Simulation summary

compound & space group & case & measured & functional & remark & E$_{vac}$ − E$_F$ [eV] \\
\hline
CrB-type NbB & - & (100) slab, 4.9-Å-thick slab & NbB (Cmcm): work function = 3.61 eV (298 K) & optB88-vdW & - & 4.20 \\
Ge2Te3 & R-3m & sheet, 1 layer & - & r²SCAN & - & 4.96 \\
Ti2Co3Si & P63/mmc & (10-10) surface, 4.1 Å film & - & SOGGA & - & 4.10 \\
Sn$_4$Pd$_3$ & R-3m, rhombohedral & (10-11) slab, 11.0-Å-thick slab & - & r²SCAN & - & 4.46 \\
InMgSrBa & F-43m, cubic & (110) slab, 8.8-Å-thick slab & - & EV93 & - & 2.54 \\
ZnRhHf$_2$ & P4/mmm, tetragonal & (110) slab, 11.6-Å-thick slab & - & v2-sregTM & - & 4.26 \\
ordered MgZr$_{0.5}$Ti$_{0.5}$ & P4mm, tetragonal & (110) slab, 10.5-Å-thick slab & - & LDA & - & 3.72 \\
Co$_3$Si$_2$ & P-3m1, trigonal & (10-10) slab, 9.7-Å-thick slab & - & HISS & - & 4.55 \\
ZnCo$_6$Ti$_5$ & Immm, orthorhombic & (001) slab, 6.2-Å-thick slab & - & PBEsol & - & 4.55 \\
B2 CoZr & - & (110) slab, 11.1-Å-thick slab & - & r²SCAN & not the ground state & 3.92 \\
WMoAl2 & P4mm & (110) surface, 6.8 Å film & - & mBEEF & - & 4.61 \\
FeYGe & I4/mmm, tetragonal & (100) slab, 8.0-Å-thick slab & - & LDA & - & 3.85 \\